Calculated properties

formula  space group  system  functional  remark  result
alpha-quartz silicon(IV) oxide  -  vacancy–P defect pair (v_{O}–P_{Si}), μ_tot(q = +3) = 0 μB, μ_tot(q = +2) = 1 μB, q = +3 in a metastable atomic configuration  r2SCAN  the pair isn't bound at some charges; an unsure charge correction; the carrier changes its orbital on the way; one charge would lose its carrier to a band; from an extrapolated curve; such barriers missed their lab check, and real ones can be far lower  ΔEb for electron capture, q = +3 (classical, from potential energy curves along the configuration coordinate) 0.83 eV; Marcus-theory energy barrier to electron capture, initial charge +3 1.80 eV; activation barrier for capture of a hole at charge +2, Marcus model 0.99 eV
amorphous In-Ga oxide (In:Ga = 1:2)  -  In atom (with a share of the trapped electrons; neighbours O at 2.32, 2.33, 2.38, 2.43 and 2.61 Å; nearest metal In at 3.11 Å; 3.54 Å from the defect) at interstitial H (charge -1; as a hydroxyl; nearest metals Ga at 2.5 Å, In at 2.6 Å, Ga at 2.7 Å, In at 2.7 Å and In at 3.5 Å)  LAK on r²SCAN geometries  such values missed their lab check, which had only other elements; a learned potential made the glass; metals trap two of the electrons, and in HSE06 such forms are almost never as stable as charge +1; includes a lasting rearrangement of the glass; the sign means little, as η is near 1  ¹¹⁵In quadrupole coupling C_Q (eQV_zz/h) -229 MHz; EFG asymmetry parameter η 0.84
Si at the Σ11 STGB (boundary plane (113), tilt axis [1-10]) in fcc Ir  -  on Ir sites, solute coverage 8.16 atoms/nm²  PBEsol with spin–orbit coupling + Landauer transport  the same calculation in r2SCAN missed its lab check on pure metals' clean boundaries; the solute changed the boundary's structure; may not be converged  added area-specific resistance vs. the undoped boundary 0.42 fΩ m²; specific resistance 0.748 fΩ m²; ⟨R⟩, average electron reflection probability 59.2 %; Landauer conductance per unit area 0.7913 ×10¹⁵ S/m²
HCO(ads) on Al3Sc(111) with Al/Sc termination  -  -  RPBE//rev-vdW-DF2  the same calculation in rev-vdW-DF2 missed its lab check  formation energy w.r.t. CH4(g) + H2O(g) + H2(g) 1.71 eV
an isolated pair of neutral Zn and Nb atoms  -  lowest electronic state found, spin-unrestricted  scalar-relativistic LDA  unlike r2SCAN's  net number of unpaired spins at a separation of 1.4 Å 3
V/1H-TaS2 monolayer with one upper-face S monovacancy (one V atom, no substrate)  -  relaxed adsorption geometry, approach from above  rev-vdW-DF2  the same calculation in r2SCAN+rVV10 missed its lab check  out-of-plane position relative to the sheet center plane 1.94 Å
a-InGaZnO (In:Ga:Zn = 4:2:3)  -  In atom (bonded to 5 O; to 6 O without the defect; 2.49 Å from the defect) at an O vacancy holding two H (charge 0; as two H on metals; the missing O was bonded to 3 In and 1 Zn; nearest metals Zn at 2.1 Å, In at 2.2 Å, In at 2.3 Å, In at 2.5 Å and Zn at 3.1 Å)  r2SCAN  such values missed their lab check, which had only other elements; a learned potential made the glass  ¹¹⁵In quadrupole coupling C_Q (eQV_zz/h) 350 MHz; EFG asymmetry parameter η 0.71
substitutional W on the Zr site in amorphous Ru50Zr50  -  sample mean, one value per site  PBEsol on r²SCAN geometries  not checked against measurements; a learned potential made the glass; only 1 site gave a value  E_sub (vs. bulk W and bulk Zr) 1.65 eV
unsupported 6-cation-layer ZrO2 (001) slab cleaved from the tetragonal P42/nmc phase  -  top and bottom surfaces each with 2 HF added per 26 Å², Miller indices of the 3.6 × 3.6 × 5.2 Å cell  one-shot HSE06 on r²SCAN+rVV10 orbitals and geometries  not checked against measurements; it may have no barrier to the lower form; only metastable  surface energy (mean of both faces, relative to the crystal and free HF at 0 K) -0.46 J/m^2; E_form from bulk monoclinic P21/c and free molecular HF at 0 K -25.8 meV per cation; reaction energy per HF taken up by the bare film (negative if exothermic) -1.391 eV
a-InGaZnO4 (cooling rate 3 K/ps)  -  O atom (bonded to 1 Ga and 3 Zn; 3.79 Å from the defect) at an O vacancy holding one H (charge -1; as H on metal; the missing O was bonded to 2 In and 1 Zn; nearest metals In at 1.8 Å, In at 1.8 Å, Zn at 2.0 Å, Ga at 3.0 Å and Ga at 3.4 Å)  r2SCAN  not checked against measurements; a learned potential made the glass; metals trap two of the electrons, and in HSE06 such forms are almost never as stable as charge +1; without the cell's charged background, about 0.2 eV higher per unit of positive charge; with the core hole its sign may differ  initial-state ΔBE(O 1s) vs. the O mean in the defect-free film 0.01 eV; initial-state contribution to the O 1s binding energy shift, referenced to the same atom with no defect present -0.29 eV
nickel monoaluminide (NiAl)  Pm-3m  unsupported (100) film with a thickness of 0.72 nm, made, 5 atomic planes, Al termination on each side, ordered N adsorption on the top surface at 6.1 atoms nm⁻²  PBEsol on rescaled r²SCAN geometries  this method missed its lab check on elements' work functions  WF (avg. of top and bottom faces) 4.15 eV
baddeleyite-type hafnium(IV) oxide  -  S incorporated on the O sublattice, charge +1, spin 1/2, on the O site with 3 Hf at a mean 2.08 Å, about C1 symmetry, nucleus: Hf with 6 O at 2.06 to 2.17 Å and 1 S at 2.44 Å, 2.44 Å from the atom with the most spin  HSE06  this charge is never the stable one  net spin within the atom's Voronoi cell -0.002 electrons; l = 1 component of the spin population in the atom's PAW sphere -0.001 electrons; d-orbital spin population in the atom's PAW sphere -0.003 electrons
gas-phase dissociation GaMe2(OEt)⁻ → GaMe2 + OEt⁻  -  -  ωB97M-V//ωB97X-D3(BJ)  not checked against measurements; the ion is at best metastable  ΔE_diss(0 K) 2.45 eV
imidazole adsorbed on diamond(100)-(2×1), with one H on each dimer atom  -  coverage 0.99 per nm², intact  r²SCAN+rVV10  -  net atoms-in-molecules (Bader) charge on the adsorbate 0.00 e; E_vac(after adsorption) − E_vac(before adsorption) -0.05 eV
B diffusion along the Σ3 (111)[1-10] symmetric tilt grain boundary in bcc W  -  -  r2SCAN  this method missed its lab check  B_i migration barrier, [1-10] direction 2.44 eV; B_i migration barrier, [11-2] direction 2.44 eV
otherwise H-covered 4H-SiC(000-1) with bilayer steps  -  reaction CH3* + H* → CH4(g) (recombinative desorption) at two neighbouring atoms of a step's edge (Si-CH3 and Si-H), 2.62 nm² cell  rev-vdW-DF2//r²SCAN+rVV10  r2SCAN+rVV10 missed its lab check on barriers; a spin crossing wasn't calculated; a state with two lone dangling bonds may have a lower, spin-polarized form  activation energy 3.27 eV